First-principles data

Formula	Symmetry	Theory	Shear modulus [GPa]	Young's modulus [GPa]	Poisson ratio	Density [g/cm³]	Hydrostatic bulk modulus [GPa]	Universal anisotropy index
Hf$_{3}$Cu$_{2}$Au	P4mm	r2SCAN	52.8	141	0.33	13.5	139	0.55
Pd13Te2	P-1	r2SCAN	30.0	84.8	0.41	11.4	159	3.1
KSn2(AsO4)3	R-3c	r2SCAN	32.4	87.8	0.35	4.17	99.9	2.0
EuPdZn	Pnma	r2SCAN	22.7	61.4	0.35	8.55	68.0	0.74